{"compound": "Ir3Ru3W2", "space_group": "Pm", "system": "neutral Ir-site vacancy (site 2 of 3), 32-atom supercell, elemental reference states", "method": "PET-OMat-S (machine-learned potential)", "formation energy E_f [eV]": 3.45}
{"compound": "AsSe3Tl", "space_group": "P2_1", "system": "neutral Se-site vacancy (site 2 of 3), 40-atom supercell, elemental reference states", "method": "DFT (LDA)", "remark": "doubtful: it includes the strain energy of another functional's geometry", "formation energy E_f [eV]": 0.55}
{"compound": "La3NiPt2Zn3", "space_group": "P-62m", "system": "neutral Pt self-interstitial, 27-atom supercell, elemental reference states", "method": "MACE-MPA-0 (machine-learned potential)", "formation energy E_f [eV]": -0.43}
{"compound": "Pd5SiTi", "space_group": "P4/mmm", "system": "neutral Pd-site vacancy (11-fold site), 28-atom supercell, elemental reference states", "method": "DFT (PBEsol)", "formation energy E_f [eV]": 2.30}
{"compound": "NbNi2Si2", "space_group": "I4/mmm", "system": "neutral Nb-on-Si antisite, 25-atom cell, from the pure elements", "method": "PET-OMat-S (machine-learned potential)", "formation energy E_f [eV]": 3.68}
{"compound": "Pt7Rh2", "space_group": "P-31m", "system": "neutral Pt-site vacancy (next to 10 Pt and 2 Rh), 27-atom simulation cell, Rh-rich chemical potentials", "method": "PET-OMat-S (machine-learned potential)", "formation energy E_f [eV]": 0.83}
{"compound": "Pd7AgSe2", "space_group": "I4/mmm", "system": "neutral Pd vacancy (11-fold site), 30-atom cell, from the pure elements", "method": "PET-OMAD-S (machine-learned potential)", "formation energy E_f [eV]": 0.82}
{"compound": "Mg3Sr4", "space_group": "P6/mmm", "system": "neutral Sr-site vacancy (8-fold site), 42-atom simulation cell, Mg-rich chemical potentials", "method": "MACE-MPA-0 (machine-learned potential)", "formation energy E_f [eV]": 0.79}